DFT results

[r2SCAN] Mo4Rh2AlNi in P4/mmm: a = 2.692 angstrom, c-axis length = 7.882 angstrom, crystal density = 9.813 g cm⁻³, nearest-neighbor distance averaged over all atoms = 2.692 angstrom, avg. distance from Al to its 12 NNs = 2.726 angstrom, avg. distance from Ni to its 12 NNs = 2.726 angstrom
[r2SCAN] SnSe2, 2D sheet: a = 3.836 angstrom, nearest-neighbor distance averaged over all atoms = 2.717 angstrom, height difference Δz between the highest and lowest atoms = 3.149 angstrom, avg. distance from Se to its 3 NNs = 2.717 angstrom
[r2SCAN] PdRhSe3 in R-3: a = 6.391 angstrom, c-axis length = 16.78 angstrom, crystal density = 7.492 g cm⁻³, nearest-neighbor distance averaged over all atoms = 2.491 angstrom, smallest interatomic separation = 2.478 angstrom
[r2SCAN] TaW3Mo2 in P4/mmm: a = 3.178 angstrom, c-axis length = 9.562 angstrom
[HSE06] ZnHfN2 in I-42d: a = 4.719 angstrom, c-axis length = 9.750 angstrom, crystal density = 8.319 g cm⁻³, nearest-neighbor distance averaged over all atoms = 2.058 angstrom, smallest interatomic separation = 2.051 angstrom
[r2SCAN] Ca2Zn2In in P4/mbm: a = 7.645 angstrom, c-axis length = 4.159 angstrom
[r2SCAN] InAlPSb in Pmc21, Ge_Sb center, 1 in 8: a = 4.108 angstrom, lattice constant b = 7.402 angstrom, c-axis length = 7.031 angstrom, average distance from the dopant site to its 4 nearest neighbors = 2.547 angstrom, change in average atomic volume = -1.502 %
[r2SCAN] Zr3SiO in Cmcm, Pb_Zr center (site 2 of 2), 8.33% Pb: a = 3.600 angstrom, lattice constant b = 11.05 angstrom, c-axis length = 8.485 angstrom, average distance from the dopant site to its 2 nearest neighbors = 2.780 angstrom, change in average atomic volume = 2.359 %
[r2SCAN] Mg3Zn5O8 in Pm: a = 5.582 angstrom, lattice constant b = 3.225 angstrom, c-axis length = 10.68 angstrom, crystal density = 4.628 g cm⁻³, nearest-neighbor distance averaged over all atoms = 1.969 angstrom, lattice angle β of the conventional cell = 100.1 degrees
[r2SCAN] Sr2Au2Sb in Immm, Bi_Sb center, 25% Bi: a = 4.687 angstrom, lattice constant b = 6.747 angstrom, c-axis length = 8.803 angstrom, average distance from the dopant site to its 4 nearest neighbors = 3.119 angstrom, change in average atomic volume = 0.892 %
[r2SCAN] LaInO3 in P63/mmc, Y_La center, 1 in 6: a = 3.797 angstrom, c-axis length = 12.35 angstrom, average distance from the dopant site to its 6 nearest neighbors = 2.304 angstrom, change in average atomic volume = -1.787 %
[r2SCAN] beta-PbO2 in P42/mnm, C substituting for O, 1 in 16: a = 5.032 angstrom, c-axis length = 3.421 angstrom, average distance from the dopant site to its 3 nearest neighbors = 2.274 angstrom, change in average atomic volume = 2.391 %